According to r²SCAN, the Sn_Si–Te_Si center in Si-I (ground-state structure at each charge state q) has a (2+/1+) charge transition level above the VBM of 0.43 eV, a linear pressure coefficient of ε(+2/+1) − E_VBM of -9 meV/GPa and a linear pressure coefficient of E_CBM − ε(+2/+1) of -9 meV/GPa. According to r²SCAN, N on O's site next to Sc on Hf's site in HfZrO4 (space group Pc) (an ordered alloy, in its lowest form at each charge) (remark: its two charges lie on unlike sites or axes; not checked against measurements) has a (1+/0) charge transition level above the VBM of 1.31 eV, a linear pressure coefficient of ε(+1/0) − E_VBM of -2 meV/GPa and a linear pressure coefficient of E_CBM − ε(+1/0) of 15 meV/GPa. According to HSE06, the S_O–Zn_Ga center in beta-Ga₂O₃ (space group C2/m) (ground-state structure at each charge state q) (remark: its two charges lie on unlike sites or axes; not checked against measurements) has a (1+/1−) charge transition level above the VBM of 1.98 eV, a linear pressure coefficient of ε(+1/-1) − E_VBM of 2 meV/GPa and a linear pressure coefficient of E_CBM − ε(+1/-1) of 44 meV/GPa. At the HSE06 level, In_Pb in B1 PbSe (remark: spin-orbit coupling matters here, and is left out; this method missed its lab check) shows a (1+/1−) charge transition level above the VBM of 0.56 eV and a (1+/1−) charge transition level below the CBM of 0.16 eV. At the DD-r2SCAN level, the As_Si–P_Si center in 4H-SiC (ground-state structure at each charge state q) (remark: the pair may not be bound; its two charges lie on unlike sites or axes; not checked against measurements) shows a (2+/0) charge transition level above the VBM of 2.98 eV, a linear pressure coefficient of ε(+2/0) − E_VBM of 19 meV/GPa and a linear pressure coefficient of E_CBM − ε(+2/0) of -16 meV/GPa. According to DD-r2SCAN, the Si_Hf–Y_Hf center in ferroelectric orthorhombic HfO₂ (ground-state structure at each charge state q) (remark: the pair may not be bound; not checked against measurements) has a (1−/3−) charge transition level above the VBM of 5.77 eV, a linear pressure coefficient of ε(-1/-3) − E_VBM of 23 meV/GPa and a linear pressure coefficient of E_CBM − ε(-1/-3) of -11 meV/GPa. According to r²SCAN, the Be_Ga–Ca_Ga center in wurtzite GaN (space group P6₃mc) (ground-state structure at each charge state q) (remark: not checked against measurements) has an acceptor ionization energy (0/1−) of 0.08 eV, a linear pressure coefficient of ε(0/-1) − E_VBM of -5 meV/GPa and a linear pressure coefficient of E_CBM − ε(0/-1) of 41 meV/GPa. According to DD-RSH-CAM, B_O in α-Al₂O₃ (space group R3̄c) (remark: a charge may not be stable; the host's gap may be too wide) has a (4+/3+) charge transition level above the VBM of 3.75 eV and a (4+/3+) charge transition level below the CBM of 6.24 eV. According to r²SCAN, the N_O–Si_In center in cubic In₂O₃ (ground-state structure at each charge state q) (remark: not checked against measurements) has a (4+/3+) charge transition level above the VBM of 0.33 eV, a linear pressure coefficient of ε(+4/+3) − E_VBM of -64 meV/GPa and a linear pressure coefficient of E_CBM − ε(+4/+3) of 97 meV/GPa. According to G₀W₀@r2SCAN + r2SCAN relaxation energies, interstitial Au in zinc-blende BP (space group F-43m) (remark: a lower state may be missing; not converged with the cell's size; spin-orbit coupling matters here, and is left out; less sure for a partly filled d or f shell; not checked against measurements) has an acceptor ionization energy (0/1−) of 1.84 eV. At the r²SCAN level, the P_Si–Va_N center in β-Si₃N₄ (at the N site with 3 Si neighbors (average distance 1.74 Å), spin moment 0 μB in the 0 charge state and 1 μB in the -1 charge state) (remark: one charge is never the lowest (negative U); this method missed its lab check) shows an acceptor ionization energy (0/1−) of 3.55 eV and a (0/1−) charge transition level below the CBM of 1.44 eV. According to HISS, the Va_O–Va_O center in α-quartz SiO₂ (space group P3₂21) (total magnetic moment 1 μB for q = +1 and 0 μB for q = 0, metastable configuration at q = 0) (remark: one charge is never the lowest (negative U); this method missed its lab check) has a (1+/0) charge transition level above the VBM of 6.07 eV and a donor ionization energy (1+/0) of 2.91 eV. At the HSE06 + a hydrogenic model with r2SCAN's band mass level, Si_Bi in alpha-Bi₂Se₃ (remark: spin-orbit coupling matters here, and is left out; this method missed its lab check) shows a (1+/0) charge transition level above the VBM of 0.84 eV and a donor ionization energy (1+/0) of 0.00 eV. At the HSE06 level, the B_Al–Sc_Al center in wurtzite AlN (space group P6₃mc) (ground-state structure at each charge state q) (remark: its two charges lie on unlike sites or axes; not checked against measurements) shows a (1+/0) charge transition level above the VBM of 0.82 eV, a linear pressure coefficient of ε(+1/0) − E_VBM of -38 meV/GPa and a linear pressure coefficient of E_CBM − ε(+1/0) of 82 meV/GPa. According to DD-RSH-CAM, Ag_Si in ZrSiO₄ (space group I4₁/amd) (remark: less sure for a partly filled d or f shell) has a (2+/1+) charge transition level above the VBM of 2.40 eV, a (2+/1+) charge transition level below the CBM of 5.60 eV, a (1+/1−) charge transition level above the VBM of 2.67 eV, a (1+/1−) charge transition level below the CBM of 5.33 eV, a (1−/2−) charge transition level above the VBM of 3.33 eV and a (1−/2−) charge transition level below the CBM of 4.66 eV. According to r²SCAN, Ag_C in C (space group Fd3̄m) (net spin moment: 2 μB for charge +1, 3 μB for charge 0) (remark: the spin is unsure; this method missed its lab check) has a (1+/0) charge transition level above the VBM of 1.08 eV and a donor ionization energy (1+/0) of 3.28 eV. According to r2SCAN+rVV10, an adatom of K on free-standing monolayer GaSe (remark: such values missed their lab check) has a (1+/1−) charge transition level above the VBM of 2.25 eV, a (1+/1−) charge transition level below the CBM of 0.34 eV and an absolute (+1/-1) transition level (vacuum level = 0) of -3.83 eV. According to G₀W₀@r2SCAN + r2SCAN relaxation energies, a bismuth atom occupying an aluminum lattice site in Al7BN8 (space group Cm, #8) (alloy with ordered site occupancy, 4b crystallographic site with 4 adjacent nitrogen atoms, 1.88 Å away on average) (remark: spin-orbit coupling matters here, and is left out; a charge may not be stable; the host's gap may be too narrow; not converged with the cell's size; not checked against measurements) has an acceptor ionization energy (0/1−) of 4.83 eV. At the HISS level, Ga_Ge in tetragonal GeO₂ (net spin moment: 1 μB for charge 0, 0 μB for charge -1) (remark: this method missed its lab check) shows an acceptor ionization energy (0/1−) of 0.86 eV and a (0/1−) charge transition level below the CBM of 4.18 eV. At the HSE06 level, Pᵢ in Al₂MgO₄ spinel (remark: a lower state may be missing; the guest may have taken a host atom's site; not converged with the cell's size; the host's gap may be too narrow; this method missed its lab check) shows a (1−/3−) charge transition level above the VBM of 5.61 eV and a (1−/3−) charge transition level below the CBM of 1.58 eV. According to G₀W₀@r2SCAN + r2SCAN+rVV10 relaxation energies, Taᵢ in Bi₃SbTe₆ (space group R3̄m) (ordered phase of the alloy) (remark: a charge may not be stable; a lower state may be missing; spin-orbit coupling matters here, and is left out; less sure for a partly filled d or f shell; not converged with the cell's size; not checked against measurements) has a (3+/2+) charge transition level above the VBM of 0.47 eV. At the rev-vdW-DF2 level, the Ni_Pt–V_Se complex in free-standing monolayer 1T-PtSe₂ (remark: such values missed their lab check) shows a (1−/2−) charge transition level above the VBM of 2.12 eV, a (1−/2−) charge transition level below the CBM of -0.81 eV and an absolute (-1/-2) transition level (vacuum level = 0) of -3.75 eV. At the r2SCAN with HSE06 band edges level, In_Ti in rhombohedral TiBaO₃ (remark: the host's gap is unsure; the carriers probably lie mostly on the host's atoms; set by a bond between the host's own atoms, which hardly bind the guest; this method missed its lab check) shows a (1+/1−) charge transition level above the VBM of 0.39 eV and a (1+/1−) charge transition level below the CBM of 3.57 eV. According to HSE06 + a hydrogenic model with r2SCAN's band mass, F_S in galena (PbS) (remark: spin-orbit coupling matters here, and is left out; this method missed its lab check) has a (1+/0) charge transition level above the VBM of 0.80 eV and a donor ionization energy (1+/0) of 0.00 eV.